[PET-OMat-S (machine-learned potential)] rhombohedral RhPt [R-3m, #166], +2.25% shear deformation between [0001] and [11-20]: elastic strain energy = 2.244 meV/atom, σ_shear = 2.157 GPa
[PBE] rhombohedral TiSi4C5 [R3m, #160]: orientationally averaged effective hole mass (harmonic average) = 0.855 m0
[PBE] orthorhombic Rb2NiTe2 [Immm, #71]: lattice constant a = 3.910 angstrom, b = 8.181 angstrom, lattice constant c = 10.91 angstrom, crystal density = 4.613 g/cm³, nearest-neighbor distance averaged over all atoms = 3.014 angstrom, smallest first-neighbour distance of rubidium = 3.691 angstrom
[SevenNet-0 (machine-learned potential)] rhombohedral CdSnO3 [R32, #155]: G_VRH = 44.60 GPa, VRH Young's modulus = 121.3 GPa, stiffness matrix element C11 = 219.1 GPa, stiffness matrix element C12 = 136.3 GPa, stiffness matrix element C13 = 100.6 GPa, stiffness matrix element C33 = 194.9 GPa
[HSEsol] monoclinic CuBeN [P21/c, #14]: calculated minimum direct energy gap = 2.188 eV
[WC] orthorhombic ZrTi2SnO8 [Imm2, #44]: CBM effective mass = 0.67 m0
[PBE] trigonal In4SbAs3 [P3m1, #156], +0.8% biaxial strain parallel to (0001): volume = 32.0 Å³ per atom
[LDA] orthorhombic InGaS2 [Pmn21, #31]: calculated energy gap = 1.20 eV